DFT results

r²SCAN gives a H-on-S substitution in cubic CdS (space group F-43m) a Bader charge of the H atom (defect charge +1) of -0.41 e.
r²SCAN gives a H interstitial defect in HfZrO4 (space group Cmmm) a Bader charge of the H atom (defect charge +1) of 0.59 e and a Bader charge of the H atom (defect charge -1) of -0.52 e.